Simulation summary

r2SCAN gives the (11-22) surface plane of Hf₃MoZn₂ (P-3m1) a surface energy of 2.32 J/m².

r2SCAN gives AgCd2GaO4 (I-42m) a formation energy of -1.25 eV per atom.

HSE06 predicts that NaCl-type magnesium selenide has a calculated least direct gap of 3.54 eV, a density of 4.20 g/cm³ and an energy above competing phases of 16 meV/atom. As measured, it has a density of 4.2 g/cm³ (rock salt). As measured, MgSe (zinc blende, F-43m) has a band gap of 4.05 eV (300 K).

r2SCAN predicts that ThCo₂Ni₃ (Cmmm) has a formation energy of -0.24 eV per atom.